Computed values

Formula	Space group	Functional	Bulk modulus [GPa]
Na8Th3ZrTe12	C2	r2SCAN	27
Fe5Co2Pd5	P4/mmm	r2SCAN	184